Compound, Space group, Theory, "Energy of mixing ΔE_mix (reference states: LiAg3 and LiAu3, both in space group I4/mmm) [meV per atom]"
LiAg2Au intermetallic, Fmmm, MACE-MPA-0 (machine-learned potential), -36.39